1. a-InZnO (In:Zn = 5:1), O atom (bonded to 1 In and 3 Zn; 3.18 Å from the defect) at an O vacancy holding one H (charge +1; as H on metal; the missing O was bonded to 2 In and 1 Zn; nearest metals Zn at 1.9 Å, In at 2.2 Å, In at 2.6 Å, Zn at 2.7 Å and In at 3.3 Å): HSE06 on r²SCAN geometries (remark: such values missed their lab check; a learned potential made the glass; includes a lasting rearrangement of the glass) quadrupole coupling C_Q of ¹⁷O 0.51 MHz
2. ferroelectric orthorhombic HfO2, Zr substitutional on Hf (ZrHf), total magnetic moment 0 μB for q = 0 and 1 μB for q = -1: r²SCAN + one-dimensional multiphonon theory with HSE06 coupling (remark: from an extrapolated curve; such values missed their lab check badly, and real capture can be far faster) direct multiphonon capture cross-section at 300 K (electron capture at charge 0) 2.9e-16 cm²
3. Ag3Sn (Pmmn), D0a structure, axes b < c < a, in shear on (001) along [010], other stresses relaxed: r²SCAN shear modulus (at small strain) 31 GPa
4. LaCu2Si2 (I4/mmm): HSE06 (remark: not checked against measurements) product ρλ of resistivity and mean free path (constant mean free path, along a) 16.3 ×10⁻¹⁶ Ω m², product ρλ of resistivity and mean free path (constant mean free path, along c) 13.5 ×10⁻¹⁶ Ω m², product ρλ of resistivity and mean free path (constant mean free path, averaged over directions) 15.2 ×10⁻¹⁶ Ω m²